formula; space group; case; theory; remark; result
CrSi2; I4/mmm; -; r2SCAN; -; electronic DOS in a window of about ±0.4 eV centered on the Fermi energy 0.099 states/eV per atom
HfTa2NbC4; C2/m; neutral Nb-on-Ta antisite, 32-atom cell; vdW-DF; -; electronic DOS in a window of about ±0.4 eV centered on the Fermi energy 0.311 states/eV per atom
VCr2SeSTe4; -; sheet; r2SCAN; -; "electronic DOS in a window of about ±0.4 eV centered on the Fermi energy 0.542 states/eV per atom; near-E_F spin polarization 15.96 %; highest spin magnetic moment among all atomic sites 2.428 μ_B"
orthorhombic CuSe2; -; neutral copper antisite on the selenium site (CuSe), 24 atoms per supercell; r2SCAN; -; electronic DOS in a window of about ±0.4 eV centered on the Fermi energy 0.472 states/eV per atom
Ti3SeS2; P-6m2; substitutional vanadium on the titanium site (next to 3 S and 3 Se), 8.33% V-doped; PBE; -; electronic DOS in a window of about ±0.4 eV centered on the Fermi energy 0.422 states/eV per atom
L12 Pd3Fe; -; substitutional zinc on the iron site (ZnFe), 1-in-8 replacement; LDA (VWN); -; "electronic DOS in a window of about ±0.4 eV centered on the Fermi energy 1.035 states/eV per atom; near-E_F spin polarization -38.12 %; net spin magnetization integrated over the cell 29.13 μ_B; highest spin magnetic moment among all atomic sites 3.257 μ_B"
In2PSb; R3m; Si substituting for In (next to 3 P and 1 Sb), 1 in 14; PBE; -; electronic DOS in a window of about ±0.4 eV centered on the Fermi energy 0.135 states/eV per atom
SnSi3Ge4; P3m1; substitutional bismuth on the germanium site (BiGe) (site 2 of 4), 1-in-16 replacement; r2SCAN; -; electronic DOS in a window of about ±0.4 eV centered on the Fermi energy 0.142 states/eV per atom
SnGe (tin germanide); F-43m; neutral interstitial lithium (Li_i), 32 atoms per supercell; r2SCAN; -; electronic DOS in a window of about ±0.4 eV centered on the Fermi energy 0.122 states/eV per atom
TiAl; C2/m; Mg substituting for Ti, 1 in 18; PBEsol; -; electronic DOS in a window of about ±0.4 eV centered on the Fermi energy 0.660 states/eV per atom
Hf3TiC4 (hafnium titanium carbide); R-3m; neutral vacancy on the hafnium sublattice (VHf) (site 2 of 2), 32 atoms per supercell; LDA; -; electronic DOS in a window of about ±0.4 eV centered on the Fermi energy 0.293 states/eV per atom
Mo3Fe2CoB3 (molybdenum iron cobalt boride); Amm2; -; PBE; -; "electronic DOS in a window of about ±0.4 eV centered on the Fermi energy 0.674 states/eV per atom; near-E_F spin polarization 4.01 %; highest spin magnetic moment among all atomic sites 1.220 μ_B"
PbSi5Ge6; P3m1; substitutional bismuth on the silicon site (BiSi) (site 3 of 5), 6.67% Bi-doped; PBE; -; electronic DOS in a window of about ±0.4 eV centered on the Fermi energy 0.164 states/eV per atom
Zr2VN3 (zirconium vanadium nitride); P-3m1; neutral zirconium antisite on the vanadium site (Zr_V), 24 atoms per supercell; PBEsol; doubtful; electronic DOS in a window of about ±0.4 eV centered on the Fermi energy 0.440 states/eV per atom
LiAg3Pd2H4 (lithium silver palladium hydride); Amm2; -; PBEsol; -; electronic DOS in a window of about ±0.4 eV centered on the Fermi energy 0.152 states/eV per atom
Ti-Nb-Ru compound Ti5NbRu6; I4/mmm; substitutional hafnium on the titanium site (HfTi) (site 3 of 3), 20% Hf-doped; vdW-DF-C09; -; electronic DOS in a window of about ±0.4 eV centered on the Fermi energy 0.563 states/eV per atom
Li-Mg-Pt-Sn compound LiMgPtSn; F-43m; substitutional titanium on the magnesium site (TiMg), 1-in-8 replacement; r2SCAN; -; electronic DOS in a window of about ±0.4 eV centered on the Fermi energy 0.246 states/eV per atom
Ge5Sn3; Pm; substitutional gallium on the tin site (GaSn) (site 3 of 3), 16.7% Ga-doped; WC; -; electronic DOS in a window of about ±0.4 eV centered on the Fermi energy 0.158 states/eV per atom
TiMo3N4; P-6m2; -; PBE; -; electronic DOS in a window of about ±0.4 eV centered on the Fermi energy 0.444 states/eV per atom
Li2Ag2Sn2SbAs3; Fmm2; -; PBE; -; "electronic DOS in a window of about ±0.4 eV centered on the Fermi energy 0.194 states/eV per atom; energy relative to the composition-weighted average of LiAgSnSb2 and LiAgSnAs2 in their P-4m2 forms 4.893 meV per atom"
fluorite-type Al2Cu; Fm-3m; -; PBEsol; -; electronic DOS in a window of about ±0.4 eV centered on the Fermi energy 0.287 states/eV per atom
Cu3Au-type TiZn3; -; neutral vacancy on the zinc sublattice (VZn), 32 atoms per supercell; PBEsol; doubtful: the average over energy may be far from the value at the Fermi level itself, and can even change the other way; electronic DOS in a window of about ±0.4 eV centered on the Fermi energy 0.746 states/eV per atom
FeCo2PtNi4; P-4m2; neutral Co-on-Fe antisite, 32-atom cell; r²SCAN+rVV10; -; "electronic DOS in a window of about ±0.4 eV centered on the Fermi energy 0.806 states/eV per atom; near-E_F spin polarization -64.16 %; net spin magnetization integrated over the cell 38.8 μ_B; highest spin magnetic moment among all atomic sites 2.982 μ_B"
AlInCO; P3m1; -; PBEsol; -; electronic DOS in a window of about ±0.4 eV centered on the Fermi energy 0.162 states/eV per atom
antiperovskite Sc3InN; Pm-3m; -; LDA; -; electronic DOS in a window of about ±0.4 eV centered on the Fermi energy 0.425 states/eV per atom
Ruddlesden–Popper Sr3V2O7; -; -; r2SCAN; doubtful: the average over energy may be far from the value at the Fermi level itself, and can even change the other way; electronic DOS in a window of about ±0.4 eV centered on the Fermi energy 0.305 states/eV per atom
BaN2 (barium nitride); C2/c; substitutional carbon on the nitrogen site (CN), 1-in-16 replacement; LDA; -; electronic DOS in a window of about ±0.4 eV centered on the Fermi energy 0.493 states/eV per atom
Cu-Zn compound Cu4Zn; I4/m; substitutional gold on the zinc site (AuZn), 25% Au-doped; PBEsol; -; electronic DOS in a window of about ±0.4 eV centered on the Fermi energy 0.274 states/eV per atom
Ag-In-Sn compound Ag9In2Sn; P2/m; -; PBEsol; -; electronic DOS in a window of about ±0.4 eV centered on the Fermi energy 0.293 states/eV per atom
TiNiSi4 (titanium nickel silicide); R-3m; neutral silicon antisite on the titanium site (SiTi), 24 atoms per supercell; WC; -; electronic DOS in a window of about ±0.4 eV centered on the Fermi energy 0.357 states/eV per atom
Zr3CN; R-3; substitutional hafnium on the zirconium site (HfZr), 1-in-18 replacement; PBEsol; -; electronic DOS in a window of about ±0.4 eV centered on the Fermi energy 0.592 states/eV per atom
Ba2SrSi6 (barium strontium silicide); P-1; substitutional rubidium on the barium site (RbBa), 1-in-8 replacement; PBEsol; -; electronic DOS in a window of about ±0.4 eV centered on the Fermi energy 0.324 states/eV per atom